Simulation summary

Al$_2$GaN$_4$Sc (Cmmm), at 8 GPa; PET-OMat-S (machine-learned potential); direction-averaged lattice contribution to the thermal conductivity at 300 K: 15.32 W/m·K; isotopically pure lattice thermal conductivity κ$_{pure}$ at 300 K, averaged over x, y and z: 15.42 W/m·K
AlAs$_2$B$_2$P (Imm2), -2% uniaxial strain along [010]; HSE; calculated band gap: 1.4 eV
Ca$_2$Cu$_4$O$_3$Se (Cm); r²SCAN; V/N: 14 Å³/atom
Ga$_5$InIr$_4$Pd$_2$ (I4/mmm); SCAN; electronic DOS in a window of about ±0.4 eV centered on the Fermi energy: 0.251 states/eV per atom
AlInN$_2$ (P3m1), +1.6% uniaxial strain along [1-100]; r²SCAN; calculated E$_g$ (direct): 1.342 eV; vs measured: Al0.5In0.5N (alloy, wurtzite, P63mc): optical gap 2.56 eV (film, sputtered on sapphire, degenerate n-type 10^20-10^21 cm-3, Burstein-Moss shifted)
CdSe (P42/mnm), +1.2% shear strain between [110] and [001]; TASK; calculated band gap: 2.1 eV; vs measured: unstrained CdSe (P63mc): band gap 1.75 eV (298 K)
CuF$_6$PdRb$_2$ (Fm$\bar{3}$m), on the lattice of Rb2PdAgF6; GGA-PBEsol; spin polarization ratio near the Fermi energy: 36.22 %; maximum local spin moment: 0.803 Bohr magnetons
LuNi$_2$Sb$_2$Y (P$\bar{4}$m2), 2 + 2 superlattice; HSE; calculated band gap: 0.4 eV
Ge2BiSbTe5 (Cm); vdW-DF2; V/N: 38 Å³/atom
SrAl2PtPb (Fmm2); HSE; electronic DOS in a window of about ±0.4 eV centered on the Fermi energy: 0.289 states/eV per atom
AlGePS (P3m1); rVV10; ΔH$_f$: -0.5 eV atom⁻¹
Ca$_4$SeTe$_3$ (Cmmm); GGA-PBEsol (remark: without LO-TO splitting); top zone-centre optical mode: 239 cm⁻¹
fluorite-type CoSi$_2$ (Fm$\bar{3}$m), +1% biaxial strain in the (111) plane; LDA; ρ$_{0λ}$ within the basal plane: 9.298 10⁻¹⁶ Ω m²; ρ$_0$ × λ (∥ c): 9.148 10⁻¹⁶ Ω m²; strain energy: 2.910 meV/atom; mean in-plane stress (negative in compression): 3.708 GPa
Mg$_3$S$_3$SeZn (R3m), +1.5% biaxial strain in the (11-20) plane; r²SCAN; static k value: 7
Al$_3$PtSr (I4mm); PET-OMAD-S (machine-learned potential); ΔH$_f$: -0.7 eV atom⁻¹
MgThI6 (P-31m); HSE06+D3(BJ); calculated band gap: 3.2 eV
BaF$_4$Sr (P4/nmm), 2 + 2 superlattice; PET-MAD-S 1.6 (machine-learned potential); Voigt–Reuss–Hill shear modulus: 31.17 GPa; Hill Young's modulus E$_H$: 80.87 GPa; ν$_H$: 0.297; aggregate compressional wave velocity V$_P$: 4.825 km/s; polycrystalline transverse sound velocity: 2.592 km/s; θ$_D$^el: 329.1 K
Mg$_2$SeTe (R$\bar{3}$m), +1% uniaxial strain along [1-100]; GGA-PBEsol; strain energy: 0.623 meV/atom; longitudinal stress in uniaxial tension (+) or compression (−): 0.887 GPa
CMg$_2$NV$_4$ (P$\bar{3}$m1); GGA-PBEsol; electronic DOS in a window of about ±0.2 eV centered on the Fermi energy: 0.583 states/eV per atom; Voigt–Reuss–Hill shear modulus: 97.10 GPa; Hill Young's modulus E$_H$: 233.3 GPa; elastic stiffness coefficient c$_{11}$: 298.4 GPa; elastic stiffness coefficient c$_{12}$: 58.58 GPa; elastic stiffness coefficient c$_{13}$: 58.45 GPa
AlIr$_2$SiSr$_2$ (P4mm), -4.5% biaxial strain in the (001) plane; HSE12; V/N: 24 Å³/atom
Ca$_3$OsSc$_2$ (P4/mmm); LDA (VWN); electronic DOS in a window of about ±0.2 eV centered on the Fermi energy: 0.893 states/eV per atom
AlCr$_6$Ge (Pm$\bar{3}$); HSE (remark: without LO-TO splitting); top zone-centre optical mode: 439 cm⁻¹
SZn (P3m1), +3.6% shear strain between [0001] and [1-100]; LC-ωPBE; calculated band gap: 8.3 eV; vs measured: unstrained SZn (β, zincblende, F-43m): band gap 3.84 eV
Ti4C2AsSe (P-6m2); BEEF-vdW; V/N: 13 Å³/atom